At the HSE06 hybrid DFT level, BeS2 [Pa-3] shows a magnetic moment per atom of 0.00 μB per atom.
At the r2SCAN+rVV10 level, Mg3Zr4N7 [Cmmm] shows a magnetic moment per atom of 0.00 μB per atom.
According to r2SCAN meta-GGA, Au3Si2 [R-3c] has a magnetic moment per atom of 0.00 μB per atom.
At the r2SCAN+rVV10 level, CsW2(NO2)F14 [P-1] shows a magnetic moment per atom of 0.00 μB per atom.
According to HSE06 hybrid DFT, Cs5GeSbAs2 [Pnma] has a magnetic moment per atom of 0.00 μB per atom.
At the r2SCAN meta-GGA level, HoYO2(O2) [Cm] (remark: 4f moments left out) shows a magnetic moment per atom of 0.00 μB per atom.
According to HSE06 hybrid DFT, MnSeO4 [Cmcm] has a magnetic moment per atom of 0.00 μB per atom.
At the r2SCAN+rVV10 level, Nd3Bi2O2 [I4/mmm] (remark: 4f moments left out) shows a magnetic moment per atom of 0.00 μB per atom.
According to r2SCAN+rVV10, CsRbMgCd2Te4 [Ima2] has a magnetic moment per atom of 0.00 μB per atom.
At the r2SCAN meta-GGA level, Hf2CO2 [P-3m1] shows a magnetic moment per atom of 0.00 μB per atom.
At the r2SCAN meta-GGA level, Y2GaSbO7 [Imma] shows a magnetic moment per atom of 0.00 μB per atom.
According to r2SCAN+rVV10, BaHg2Zn2S5 [P2221] has a magnetic moment per atom of 0.00 μB per atom.